Computed values

Calculations on Be1 Re3 Si2 Ti3 (space group P-62m) with GGA-PBE yield a cell volume per atom of 13.9 Å³/atom.
With r2SCAN+U, we obtain for RbFeCrF6 (space group I-4m2) a cell volume per atom of 14.4 Å³/atom.